## Ti₃CN₂ (P3̄m1, trigonal), Hf_Ti center (next to 3 C and 3 N), substituted fraction x = 1/12
PBEsol results
electronic DOS in a window of about ±0.4 eV centered on the Fermi energy: 0.361 states/eV per atom

## LiZrTa(101̄0) surface (P6₃/mmc, hexagonal), film 4.1 angstroms in thickness
PBE results
surface energy σ: 1.29 J m⁻²

## ordered Cd₀.₅Zn₀.₅S, (112̄0) surface slab, ~8 Å thick, indexed on the ordered crystal's axes
SCAN results
electron affinity: 3.79 eV

## SnO2, In substituting for Sn in a sheet, 25% In
HSE06 results
electron affinity: 8.71 eV

## C15 HfZn₂, neutral V_Hf center, 24-atom simulation cell
PBE results
remark: doubtful: the average over energy may be far from the value at the Fermi level itself, and can even change the other way
electronic DOS in a window of about ±0.4 eV centered on the Fermi energy: 0.724 states/eV per atom

## Zn₂GeSiN₄ (Pc, monoclinic), neutral V_Si center, 32-atom supercell, referenced to the pure elements
PBE results
remark: doubtful: it includes the strain energy of another functional's geometry
E_form: 11.07 eV

## tetragonal WO3 (P4/ncc), (100) surface, 5.3 Å film
PBE results
calculated band gap E_g: 2.56 eV
expt.: bulk WO3 (monoclinic, P21/c): band gap 2.8 eV

## thortveitite (scandium pyrosilicate) (C2/m, monoclinic)
LDA results
low-frequency dielectric constant: 10.1

## MgCd₂HgSe₄(010) surface (Cm, monoclinic), film 6.4 angstroms in thickness
PBEsol results
IP: 5.66 eV

## RuIrO₄(100) surface (P4̄2₁m, tetragonal), film 6.7 angstroms in thickness
r2SCAN results
electronic DOS in a window of about ±0.2 eV centered on the Fermi energy: 0.810 states/eV per atom

## GaAlInP₂As (Cm, monoclinic)
r2SCAN results
atomic volume: 22.9 Å³/atom

## CoNiCu₂(110) surface (Pmmm, orthorhombic), film 4.1 angstroms in thickness
PBEsol results
calculated band gap E_g: 0.00 eV

## Sr₂SnTiO₆ (P4/mmm, tetragonal)
PBEsol results
C44: 95.24 GPa

## orthorhombic NiGe (Pnma)
SCAN results
electronic DOS in a window of about ±0.2 eV centered on the Fermi energy: 0.282 states/eV per atom

## GaAl₄P₄As(112̄0) surface (R3m, rhombohedral), film 7.8 angstroms in thickness
HSE06 results
calculated direct band gap: 2.273 eV

## Sc3Y2N5 (I4/mmm), (110) surface, 7.1 Å film
PBE results
surface energy σ: 0.96 J m⁻²